DFT results

- acid dissociation [Cu(C4H4O6)(H2O)3] ⇌ [Cu(C4H3O6)(H2O)3]⁻ + H⁺ in water, ligand, in any protonation state: L-tartrate: r2SCAN-D4/SMD//B3LYP-D4 with 12 explicit outer waters (remark: the same calculation in ωB97M-V/SMD missed its lab check; the method's mean absolute error on like measurements is 2.6 log units) −log K_a at 25 °C 4.9